wurtzite aluminum nitride [P63mc, no. 186], Pt replacing Al (Pt_Al), charge +2, spin 1/2, about Cs symmetry, nucleus: Al with 4 N at 1.85 to 1.94 Å, 2.97 Å from the atom with the most spin, mean of 2 alike by PBEsol on HSE06 geometries -> quadrupole coupling eQVzz/h of ²⁷Al 7.84 MHz, net spin on the atom (in its Voronoi cell) 0.001 electrons
alpha-Al2O3 [R-3c], Ga on Al's site next to N on O's site, charge 0, spin 1/2, about C1 symmetry, nucleus: Al with 5 O at 1.84 to 2.02 Å and 1 N at 2.03 Å, 2.03 Å from the atom with the most spin by r2SCAN on HSE06 geometries -> quadrupole coupling eQVzz/h of ²⁷Al -2.77 MHz, net spin on the atom (in its Voronoi cell) 0.009 electrons